First-principles data

| Formula | Symmetry | Case | Method | Remark | Result |
|---|---|---|---|---|---|
| CdMgRb2As2 | P-4m2, tetragonal | - | BEEF-vdW | without LO-TO splitting | highest zone-center phonon 237 cm⁻¹ |
| CuSc2Mg2 | I4/mmm, tetragonal | -1.5% [100] uniaxial strain, lateral dimensions fixed | DFT (PBEsol) | - | lowest optical phonon at the zone centre (negative if imaginary) 125.1 cm⁻¹ |
| HfZrS4 | P-3m1 | - | RPA@r²SCAN | - | formation energy -1.82 eV per atom |
| Nb2Mg3O8 | C2/m, monoclinic | -4.5% [001] uniaxial strain, lateral dimensions fixed | HSE06+BSE | - | binding energy of the lowest direct exciton 1.634 eV; energy of the lowest bright exciton 4.880 eV; refractive index at 589 nm with excitons 1.973 |
| PtPdS2 | I4122, tetragonal | - | PBEsol+DMFT | - | largest lasting moment of a d shell in the paramagnet 0.000 μB; largest instantaneous moment of a d shell 0.829 μB |
| ZnSrC2N4 | Cmcm, orthorhombic | - | DFT (r2SCAN) | - | electron effective mass 1.04 electron masses |
| TiZrSe4 | P-3m1 | - | rev-vdW-DF2 | - | lowest optical phonon at the zone centre (negative if imaginary) 30.03 cm⁻¹ |
| AlInTa2 | I-4m2, tetragonal | in the Zr2InAl lattice | DFT (r2SCAN) | - | density of states within about 0.2 eV of the Fermi level 0.769 states/eV per atom; mean Fermi velocity 3.755 10⁵ m/s; Drude plasma energy (mean over directions) 4.059 eV; Drude plasma energy (in the basal plane) 3.277 eV; Drude plasma energy (along c) 5.287 eV; resistivity times mean free path, ρλ (mean over directions) 13.27 10⁻¹⁶ Ω m² |